Calculated properties

ωB97X-D3(BJ) gives gaseous ReO2(OH) (name: hydroxodioxorhenium) a shortest central atom–ligand distance d(Re–O) of 1.680 angstrom, a longest Re(center)–O(ligand) distance of 1.845 angstrom, a smallest angle between two Re–O bonds at the same Re atom of 115 deg and a largest ∠O–Re–O of 125 deg.